Calculations on triclinic C10H5IO3 in P-1 with r2SCAN+rVV10 yield an elastic constant (C24) of -0.8 GPa, an elastic constant (C25) of -2.0 GPa, an elastic constant (C26) of 0.8 GPa, an elastic constant (C34) of 5.4 GPa, an elastic constant (C35) of -4.7 GPa and an elastic constant (C36) of -0.7 GPa.

With r2SCAN, we obtain for orthorhombic yttrium aluminum silicide Y2Al3Si4 in Cmce a plasma frequency of 3.49 eV, a rms Fermi velocity of 5.70 ×10⁵ m/s, a resistivity times mean free path of 25.9 ×10⁻¹⁶ Ω m², a lowest plasma frequency of 1.97 eV, a highest plasma frequency of 4.71 eV and a resistivity times mean free path along best axis of 17.3 ×10⁻¹⁶ Ω m².